Simulation summary

r2SCAN run on Y4C7(010) [P2_1/c, no. 14], Y-terminated, with Y and C beneath finished: E_surf = 1.89 J/m^2
r2SCAN run on Sr2P2S6(011) [P2_1/c, no. 14], SrS-terminated, with 2 S beneath finished: E_surf = 0.28 J/m^2
r2SCAN run on MoRu3(100) [Pmmn, no. 59], MoRu3-terminated, with MoRu3 beneath finished: E_surf = 2.52 J/m^2
r2SCAN+rVV10 run on Y2SnSe4(30-1) [C2/m, no. 12], terminated by 2 Se, with Y beneath finished: E_surf = 0.50 J/m^2